Simulation summary

PET-OMat-S (machine-learned potential) predicts that the (110) HfZrAg surface [I4mm] (9.0 Å thick film) has a surface energy of 1.65 J/m².
PET-OMAD-S (machine-learned potential) predicts that the (11$\bar{2}$0) CaLaRh$_4$In$_2$ surface [P$\bar{6}$m2] (6.8 Å thick film) has a surface energy of 1.10 J/m².
Experiment gives Al (Fm-3m) a mean surface energy of 1.14 J/m² (at 23-32% of melting temperature, possibly oxidized surface, void annealing). MEAM (force field) predicts that the (0001) surface of Al (aluminum) [R$\bar{3}$m] (14.0 Å thick film) has a surface energy of 0.55 J/m².
MS0 gives the (100) surface of LiAgSO4 [I-4] (12.7 Å film) (remark: doubtful: it includes the strain energy of another functional's geometry) a surface energy of 0.32 J/m².
TM predicts that the (10-10) surface of La3In2Ga [P-3m1] (4.7 Å film) (remark: doubtful: it includes the strain energy of another functional's geometry) has a surface energy of 1.09 J/m².
r²SCAN predicts that the (0001) surface of NiCu2 [P-3m1] (6.1 Å film) has a surface energy of 1.66 J/m².
GGA-PBEsol predicts that the (11$\bar{2}$0) Ru$_3$Co$_2$Ni surface [P3m1] (5.3 Å thick film) has a surface energy of 3.18 J/m².
HSE predicts that the (110) IrRh surface [Pmmn] (4.4 Å thick film) (remark: doubtful: it includes the strain energy of another functional's geometry) has a surface energy of 2.51 J/m².